crystal & symmetry & theory & remark & E$_{form}$ [eV per atom] \\
\hline
CaLa$_{2}$O$_{6}$Sn & R3 & r²SCAN & - & -3.1 \\
BaGaIrSr & R3m & r²SCAN & - & -0.5 \\
AlGa$_{2}$In & Pmmm & r²SCAN & - & 0.1 \\
Y2ScRh3 & P4/mmm & r²SCAN & - & -0.9 \\
Bi$_{3}$Br$_{2}$ISr$_{6}$ & C2/m & r²SCAN & - & -1.6 \\
wurtzite-stannite Cu$_{2}$HgS$_{4}$Si & - & DFT-LDA & - & -0.6 \\
Ag$_{2}$Cl$_{6}$RbY & R-3 & TM & - & -1.6 \\
La$_{2}$Mg$_{3}$Sr & P4/mmm & PBEsol+SOC & doubtful: it includes the strain energy of another functional's geometry & -0.1 \\
Ga$_{2}$InSb$_{3}$ & C222 & GGA-PBEsol & - & -0.1 \\
AlCaGeH & P3m1 & HSE & - & -0.5 \\
ReS3SeV & P3m1 & optB88-vdW & doubtful: it includes the strain energy of another functional's geometry & -0.7 \\
AgNiTe & P4/nmm & HSE & - & -0.1 \\